compound & system & theory & remark & energy of mixing from Mo3SeS5 and W3SeS5 as such sheets [meV/atom] \\
\hline
Mo$_2$WSeS$_5$ & sheet & DFT-PBE & doubtful: it includes the strain energy of another functional's geometry & -1.902 \\